Computed values

Crystal & Symmetry & Method & Result & lab value \\
\hline
rhombohedral Li$_{2}$WTcO$_{6}$ & R3, #146 & r2SCAN & density 6.44 g/cm³; cohesive energy 5.60 eV/atom & - \\
rhombohedral NiPtO$_{2}$ & R$\bar{3}$m, #166 & r2SCAN & density 11.15 g/cm³; energy above competing phases -87 meV/atom; cohesive energy 4.93 eV/atom; states at Fermi level 0.41 per eV per atom & - \\
CsNaTe & P4/nmm & r2SCAN+rVV10 & density 3.97 g/cm³; energy above competing phases -51 meV/atom; cohesive energy 2.71 eV/atom & - \\
Li2LuBO4 & I-42m & r2SCAN & density 6.42 g/cm³; energy above competing phases 97 meV/atom; cohesive energy 5.94 eV/atom & - \\
monoclinic TaON & C2/m, #12 & PBE & density 8.51 g/cm³; energy above competing phases 9 meV/atom; cohesive energy 7.41 eV/atom & - \\
monoclinic V$_{6}$O$_{13}$ & C2/m, #12 & r2SCAN+U & density 3.92 g/cm³; energy above competing phases -7 meV/atom; states at Fermi level 0.10 per eV per atom & density = 3.92 g/cm³ \\
hexagonal VNiB & P$\bar{6}$2m, #189 & r2SCAN & density 7.06 g/cm³; cohesive energy 5.69 eV/atom; states at Fermi level 0.45 per eV per atom & - \\
rhombohedral Ga$_{2}$Ti$_{5}$N$_{3}$ & R$\bar{3}$m, #166 & r2SCAN & density 5.72 g/cm³; energy above competing phases 13 meV/atom; cohesive energy 5.79 eV/atom; states at Fermi level 0.56 per eV per atom & - \\